Calculated properties

tetragonal (P42/nmc) HfO2 with La on 6.25% of the cation sites, compensating vacancies on 1.56% of the O sites and uncompensated vacancies on 1.56% of the O sites (stress-free, one quasi-random Hf30La2O62 cell) was studied in r2SCAN+rVV10 (remark: not checked against measurements; the tetragonal cell is distorted, and is tetragonal only on average), where its tr(ε_∞)/3 equals 4.87.
The reaction Y(hfac)* + Hhfac(g) → Y(hfac)2* + H* (on O) at a top Y atom (originally bonded to 5 O) on bare bixbyite Y2O3(111) (1.94 nm² cell) was studied in HSE06-D3(BJ)//r2SCAN+rVV10 (remark: not checked against measurements; a state may be metastable), where its reaction energy of the ligand's uptake equals -2.28 eV.
Within ωB97M-V//ωB97X-D3(BJ), gaseous CoI (name: cobalt monoiodide) (remark: a ground state's spin is unsure) is found to have a cobalt 4s content of the orbital containing the added electron in the relaxed negative ion of 68 %, an iodine 5p content of the orbital containing the added electron in the relaxed negative ion of 15 %, an added-electron orbital character not attributable to occupied free-atom shells (geometry-optimized anion) of 14 % and an rms radius of the added electron's orbital at the anion equilibrium geometry of 2.3 angstrom.
Within ωB97M-V//ωB97X-D3(BJ), gaseous As(SiH3) (name: (silyl)arsenic) is found to have a ΔE_relax (cation, neutral geometry → rearranged cation geometry) of -0.87 eV and an energy of the optimised anion relative to the vertically formed anion of -0.13 eV.
Within r2SCAN+rVV10, an inhibitor layer of chlorotrimethylsilane (bound by SiMe3Cl → SiC3H8Cl* + ½ H2) on pristine Ru(0001) (0.6 molecules per nm² in a 1.57 nm² surface cell) is found to have a mean Si-Ru bond length to the surface of 3.01 angstrom, a mean C-Ru bond length to the surface of 2.30 angstrom, a mean Cl-Ru bond length to the surface of 2.56 angstrom, a mean charge of a molecule's largest adsorbed fragment from Bader analysis of -0.33 e and a difference in cell dipole moment, inhibited minus uninhibited surface (positive if its positive end points outward) of 0.69 e Å.
Within LDA on r2SCAN+rVV10 geometries, barium substituted on the hafnium site at the 180° domain wall on (010) in ferroelectric Pca2_1 Hf₀.₅Zr₀.₅O₂ (with tetragonal displacements inverted across the wall and no slip of the polar layers, giving local Pbca order, alternating cation planes normal to c, charge state -2, defect occupying (0, 0, 0) in reduced coordinates of the nonpolar parent, 53 Å² of wall per defect) (remark: not checked against measurements; uncorrected for its images' field, which can attract the wall) is found to have a defect-to-DW binding energy (positive means attraction) of 0.153 eV and an absolute difference in defect energy between the two domains of 0.000 eV.
Within harmonic transition-state theory on RPBE//rev-vdW-DF2, SiCl₂(a) → SiCl(a) + Cl(a) on the Mo(111) facet (remark: further bonds break past the saddle) is found to have a log10(k_1/s⁻¹), forward step, T = 200 °C of 12.0, a log10(k_1/s⁻¹), forward step, T = 300 °C of 12.1, a log10(k_1/s⁻¹), forward step, T = 400 °C of 12.2, a log10 k_b (s⁻¹ per site, unit coverages) at 300 °C of -0.1 and a log10 of the reactive uptake coefficient per gas-surface collision at T = 300 °C of 0.0.
the aqueous conversion of [Cu(CHN4)(H2O)2] (T-shaped, singlet, ligand bound by 1 ring N) to [Cu(CHN4)(H2O)] (linear, singlet, ligand bound by 1 ring N) (balanced by liquid water; ligand, in any protonation state: tetrazolate) was studied in ωB97M-V/SMD//B3LYP-D4 with no outer waters (remark: not checked against measurements; a structure keeps a stray imaginary mode), where its standard Gibbs free energy change at 25 °C equals -6.6 kJ mol⁻¹.
Within rev-vdW-DF2//r2SCAN+rVV10, HfCl4 adsorbed on TiN(111) fully covered by F atoms sitting where the next N layer would be (supercell area of 0.93 nm²) (remark: not checked against measurements) is found to have an energy of molecular adsorption, with negative values meaning bound of -0.34 eV.
Within HSE06 + Boltzmann transport with a constant mean free path, orthorhombic MgOs₃B₄ (Cmcm) (r2SCAN-optimized geometry with lattice parameters a < c < b) (remark: the same calculation in r2SCAN missed its lab check; so anisotropic that a polycrystal's value can lie far from the mean) is found to have an ordinary low-field Hall coefficient R_H for B ∥ a at 295 K (negative for electrons) of -2.37 ×10⁻¹⁰ m³/C, a low-field Hall coefficient R_0 for H ∥ b at T = 295 K of 2.00 ×10⁻¹⁰ m³/C, a R_H (ordinary, B → 0, B ∥ c, T = 295 K, negative if electron-like) of -0.253 ×10⁻¹⁰ m³/C and a direction-averaged ordinary low-field Hall coefficient R_H at 295 K (negative for electrons) of -0.209 ×10⁻¹⁰ m³/C.
F on O's site next to interstitial H in alpha-Al2O3 (R-3c) (charge -2) was studied in DFT-r2SCAN (remark: leaves out electrons in basins with no nucleus), where its atoms-in-molecules (AIM) charge of one aluminum atom 1.2 Å from the defect's center equals 2.33 e, its atoms-in-molecules (AIM) charge of one aluminum atom 1.9 Å from the defect's center equals 2.51 e, its atoms-in-molecules (AIM) charge of one aluminum atom 2.2 Å from the defect's center equals 2.34 e, its O Bader charge (mean of 2 atoms, 2.4 Å from defect centre) equals -1.67 e, its atoms-in-molecules (AIM) charge of one aluminum atom 2.5 Å from the defect's center equals 2.37 e and its atoms-in-molecules (AIM) charge of one oxygen atom 2.7 Å from the defect's center equals -1.67 e.
Within ωB97X-D3(BJ), gaseous c-Si5H10 (name: cyclopentasilane) is found to have a net charge on each SiH₂ group from Hirshfeld population analysis of 0.00 e.
An In atom (bonded to 5 O; 3.54 Å from the defect) at an O vacancy (charge +2; the missing O was bonded to 1 In and 2 Ga; nearest metals Ga at 2.1 Å, In at 2.4 Å, Ga at 2.6 Å, In at 3.3 Å and In at 3.3 Å) in a-InGaO (In:Ga = 2:1) was studied in DFT-r2SCAN (remark: such values missed their lab check, which had only other elements; a learned potential made the glass), where its ¹¹⁵In quadrupolar coupling constant C_Q equals 213 MHz and its asymmetry parameter of the nuclear quadrupole interaction equals 0.48.
Within rev-vdW-DF2, decomposition of adsorbed CH₂CH(CH)O to adsorbed CH₂CHO and adsorbed CH on the Ir(111) surface is found to have a breaking C–C bond length in the transition state of 1.89 angstrom, a modulus of the imaginary harmonic frequency of the transition structure on a rigid slab of 568 cm⁻¹, a net adsorbate charge at the transition state from Bader analysis of -0.62 e and an E_ZPE(TS) − E_ZPE(IS) of -0.08 eV.
Within PBE0-D3(BJ)/SMD//B3LYP-D4 with 12 explicit outer waters, the aqueous equilibrium [ZrCl(OH)3(H2O)2] ⇌ [ZrCl(OH)4(H2O)]⁻ + H⁺ (remark: the same calculation in ωB97M-V/SMD missed its lab check; the method's mean absolute error on like measurements is 2.2 log units; a species may have a lower form) is found to have an acidity constant pK_a at 25 °C of 5.3.
Within DFT-r2SCAN, an O atom (bonded to 2 In, 1 Ga and 1 Zn at 1.96 to 2.16 Å) in amorphous phase of In-Ga-Zn-O with 2:1:1 cation stoichiometry (sample 2, generated by quenching, no defect introduced) (remark: such values missed their lab check; a learned potential made the glass) is found to have a nuclear quadrupole coupling constant C_Q of ¹⁷O of -2.44 MHz and an asymmetry parameter of the nuclear quadrupole interaction of 0.88.
Within DFT (LDA), a bilayer of WSSe (S-W-Se from the bottom) on MoSSe (Se-Mo-S from the bottom) sliding from AbA BaB to AbA CbC stacking (site order bottom to top, uppercase = anion, coherently strained layers) (remark: not checked against measurements) is found to have a maximum interlayer shear stress τ_max (from AbA BaB stacking) of 648 MPa.
the reaction cyclo[CH2CH2CHCHCH]* → CpH* + H* on Si-terminated IrSi(011) (axes b < a < c) was studied in rev-vdW-DF2 (remark: not checked against measurements), where its reaction energy for separately adsorbed reactants and products equals 0.08 eV.
A Ga atom (bonded to 5 O; 3.81 Å from the defect) at an O vacancy (charge +2; the missing O was bonded to 3 Ga; nearest metals Ga at 2.6 Å, Ga at 2.8 Å, Ga at 2.8 Å, Ga at 3.0 Å and Ga at 3.2 Å) in amorphous Ga₂O₃ (a-Ga₂O₃) was studied in DFT-r2SCAN (remark: such values missed their lab check; a learned potential made the glass; the sign means little, as η is near 1), where its quadrupole interaction constant C_Q of the ⁷¹Ga nucleus equals 11.5 MHz and its asymmetry parameter of the nuclear quadrupole interaction equals 0.90.
The band of the skeletal bend at N bonded to two C and Hf (mixed with the skeletal bend at Hf bonded to Ge and three N; torsion of CH3 bonded to N; one mode per cell) at the reacting site after the step Ge-H* + Hf(NMe2)4 → Ge-Hf(NMe2)3* + HNMe2 on Ge(100)-(2×1), with one H on each dimer atom (1.3 nm² cell) was studied in DFT-PBEsol (remark: the product may have lower forms), where its harmonic frequency ω equals 287 cm⁻¹.
Within transition-state theory on r2SCAN+rVV10 (no better than guessing on published processes), the initial uptake of bis(ethylcyclopentadienyl)ruthenium after the inhibitor (dimethylamino)trimethylsilane (100 Pa; a layer with a one-molecule gap in each cell wherever it stays, which leaves SiOCH with none) on bare Mo(110) versus methylated amorphous SiO2 (a model of SiOCH), with 2.8 Si-CH3 and 1.4 OH per nm² (precursor at 10 Pa) (remark: this method missed its lab check on sticking probabilities; first steps on ideal surfaces, not a film's selectivity; one patch of a glass that a learned potential made; the slab may have a lower form; this approach missed its lab check on selectivity; uptake on Mo(110) may be too high; uptake on SiOCH may be too high) is found to have a log10 of the uptake rate ratio of Mo(110) to SiOCH at 250 °C of 18.6 and a log10 of the uptake rate ratio of Mo(110) to SiOCH at 350 °C of 15.6.
a tetragonal P4mm PbZr₀.₅Ti₀.₅O₃(001) ferroelectric capacitor with Ag(001) electrodes under short-circuit boundary conditions (17 cation planes thick, ending in (Zr,Ti)O2, ordered alloy, fcc Ag strained to fit the film, abrupt single-domain model) was studied in PBEsol on r2SCAN+rVV10 geometries (remark: the same calculation in HSE06 missed its lab check; sensitive to the k-mesh; a band edge is near the Fermi level in r2SCAN+rVV10, so carriers may spill into the film), where its electron barrier height for polarization directed away from the interface equals 1.63 eV, its n-type SBH (polarization into the interface) equals 0.12 eV, its E_F − E_V at the interface that the polarisation points away from equals 0.78 eV and its φ_Bp at the interface where P points from the film into the electrode equals 2.30 eV.
C on Si's site in TaSi2 (P6222) was studied in DFT-r2SCAN (remark: not checked against measurements), where its relative formation energy of C (most stable site = 0) under extreme Ta-rich conditions, at which a native defect forms at no energy cost equals 0.00 eV, its relative formation energy of C (most stable site = 0) under extreme Si-rich conditions, at which a native defect forms at no energy cost equals 1.93 eV and its E_f − E_f,min for C sites at mid-range chemical potentials equals 0.00 eV.
monoclinic (P21/c) HfO2 with Al on 12.5% of the cation sites, Ti on 6.25% of the cation sites and compensating vacancies on 3.12% of the O sites (stress-free, one quasi-random Hf26Al4Ti2O62 cell) was studied in DFT-r2SCAN (remark: not checked against measurements; the polar phase is strongly distorted), where its energy relative to the polar o-phase (Pca2_1) equals -72.1 meV per formula unit.